[LAK] Ca2HfZrSb2P2 [P2/m] (remark: doubtful: it includes the strain energy of another functional's geometry): energy relative to the composition-weighted average of Ca2HfZrSb4 and Ca2HfZrP4 in their P2/m forms = 131.9 meV/atom